DFT results

[Fe(HCO$_3$)(OH)(H$_2$O)$_4$]+ in aqueous media (octahedral, sextet, ligand bound by 1 O, protonated at O; ligand, in any protonation state: carbonate) was studied in B3LYP-D4/C-PCM with no outer waters, where its bond length from Fe to the ligand's O equals 1.981 Å, its bond length from Fe to hydroxide equals 1.839 Å, its shortest bond length from Fe to water equals 2.123 Å and its longest bond length from Fe to water equals 2.146 Å.